DFT results

Task: estimate the r²SCAN+D3(BJ) result for C2H6Zn (space group P21/c) (at 2 GPa) (remark: without LO-TO splitting).
Answer: top zone-centre optical mode 3135 cm^-1

Task: estimate the HSE06 result for Mg5ZnTe6 (space group P-31m) (-2% uniaxial strain along [0001]).
Answer: calculated band gap Eg 0.38 eV

Task: estimate the HSE06 result for ordered CsBa0.5Sr0.5As0.5Sb0.5 (space group Pmm2) (remark: doubtful: it includes the strain energy of another functional's geometry).
Answer: alloy formation enthalpy from the P4mm parent compounds Cs2Sr2AsSb and Cs2Ba2AsSb 9.038 meV per atom

Q: What does PET-OMAD-S (machine-learned potential) give for InMgSc2 (space group Cmcm)?
A: The enthalpy of formation is -0.33 eV/atom.

Task: estimate the HSE06 result for YPdZn (space group Cmcm) (remark: doubtful: it includes the strain energy of another functional's geometry).
Answer: enthalpy of formation -0.84 eV/atom

Q: What does r2SCAN give for GeO2 (space group Pna21) (+1% uniaxial strain along [100], other dimensions held) (remark: doubtful: two programs disagree under PBEsol)?
A: The mean nearest-neighbour distance is 1.743 Å, the minimum first-shell distance around O is 1.742 Å and the longest O–neighbour distance in the first coordination sphere is 1.748 Å.

Task: estimate the r2SCAN result for CsH2I (space group Pmmn) (+0.8% biaxial strain in the (001) plane).
Answer: calculated direct gap Eg,dir 4.903 eV

Q: What does PBEsol give for AgAuCuLa (space group R3m)?
A: The average volume per atom is 20.9 Å3/atom.

Q: What does r2SCAN give for K2NiF2Br2 (space group C2/m)?
A: The net magnetic moment μ is 0.29 μB/atom.

Q: What does vdW-DF-C09 give for ordered Mo0.5W0.5Se2 (space group P-6m2)?
A: The enthalpy of formation is -0.59 eV/atom.

Task: estimate the PET-OMat-S+D3(BJ) (machine-learned potential) result for CdPSeTe2 (space group C2/m) (remark: without LO-TO splitting).
Answer: top zone-centre optical mode 424 cm^-1

Q: What does PBEsol give for Br4Cs3Fr (space group Cmmm)?
A: The enthalpy of formation is -1.88 eV/atom.

Task: estimate the PBEsol result for In5GaAsPSb4 (space group Cm).
Answer: average volume per atom 30.8 Å3/atom

Task: estimate the PBEsol result for Ta2Ti5 (space group I4/mmm).
Answer: average volume per atom 16.8 Å3/atom

Task: estimate the vdW-DF3-opt2 result for Mg2Si (space group Fm-3m) (+1% uniaxial strain along [111]).
Answer: energy difference ΔE with respect to the unstrained lattice 0.676 meV per atom and tension-positive uniaxial stress 1.038 GPa

Task: estimate the PBEsol result for CuNb4Sc (space group P4/mmm) (on the lattice of ScZr4Cu).
Answer: product of resistivity and electron mean free path along the c direction 13.61 10⁻¹⁶ Ω m²

Task: estimate the HISS+SOC result for C3Ge4Pb (space group P3m1).
Answer: density of states N(E) averaged over approximately EF ± 0.2 eV 0.094 states/eV per atom

Q: What does PBEsol give for CaNi2Zr2 (space group I4/mmm)?
A: The lowest zone-center optical phonon frequency (negative if imaginary) is 115.4 cm^-1.

Task: estimate the v2-sregTM result for Al2Ga3N4P (space group R3m) (-0.5% biaxial strain in the (10-10) plane).
Answer: density of states N(E) averaged over approximately EF ± 0.2 eV 0.070 states/eV per atom

Task: estimate the r2SCAN result for Ti4NiAg (space group P4/mmm) (on the lattice of Ti4NiCu).
Answer: mean nearest-neighbour distance 2.654 Å and avg. NN distance at the Ag site (12 neighbors) 2.857 Å

Task: estimate the MACE-MPA-0 (machine-learned potential) result for BCY (space group P-6m2) (remark: doubtful: the cell and its end members may not have kept one structure).
Answer: alloy formation enthalpy from the P6/mmm parent compounds YB2 and YC2 -85.64 meV per atom

Q: What does r²SCAN+D3(BJ)-ATM+SOC give for AsGa2O8Ta (space group Cmmm) (-3.6% biaxial strain in the (010) plane)?
A: The energy difference ΔE with respect to the unstrained lattice is 58.53 meV per atom and the mean in-plane stress (negative in compression) is -27.59 GPa.

Q: What does MACE-MPA-0 (machine-learned potential) give for BaIn2 (space group Imma) (+1.5% biaxial strain in the (001) plane) (remark: without LO-TO splitting)?
A: The top zone-centre optical mode is 126 cm^-1.

Q: What does PBEsol give for monoclinic Cu2GeS3 (space group Cc) (+1.6% uniaxial strain along [001], other dimensions held)?
A: The lowest zone-center optical phonon frequency (negative if imaginary) is 68.60 cm^-1.